DFT results

elementary step CH₃CH(CH₃)OH* → CH₃CH(CH₂)OH* + H* over Mo(110) in the presence of 1.7 adsorbed PhEt molecules per nm², 1.75 nm² cell, PhEt: ethylbenzene
functional: harmonic transition-state theory on rev-vdW-DF2
remark: this method missed its lab check on clean surfaces' barriers; the search may have missed a lower arrangement of the layer; may be too fast, as any rise to the separated fragments isn't counted
log10 of the forward rate constant in s⁻¹ at 200 °C: 5.9
log10 of the forward rate constant in s⁻¹ at 300 °C: 7.1
log10 of the forward rate constant in s⁻¹ at 400 °C: 8.0

Si-I, carbon–aluminum defect pair (Cᵢ–Al_Si), net spin 0 μB at charge +1 and 1 μB at charge 0, in a metastable form at charge +1
functional: hybrid DFT (HSE06)
remark: the same atoms are lower as another defect; one charge would lose its carrier to a band; such values missed their lab check
emission linewidth at 0 K for electron capture by the +1 charge state: 0.11 eV

amorphous InGaO_x (In/Ga = 1/2), Ga atom (bonded to 5 O; 3.77 Å from the defect) at an O vacancy holding one H (charge -1; as H on metal; the missing O was bonded to 3 In and 1 Ga; nearest metals Ga at 1.8 Å, In at 2.2 Å, In at 2.4 Å, In at 2.7 Å and Ga at 2.8 Å)
functional: DFT (r2SCAN)
remark: such values missed their lab check; a learned potential made the glass; metals trap two of the electrons, and in HSE06 such forms are almost never as stable as charge +1; includes a lasting rearrangement of the glass
⁷¹Ga C_Q: -9.8 MHz
quadrupolar asymmetry: 0.48

C2H4 adsorbed on bare Ti(0001), coverage 0.84 per nm², reacted: split into C2H2 (on Ti) and 2 × H (on Ti), 2 C-H bonds opened
functional: vdW-DF2
remark: the same calculation in r2SCAN+rVV10 missed its lab check; other products may be lower
reactive adsorption energy E_ads vs. gas-phase adsorbate (more negative = stronger binding): -3.33 eV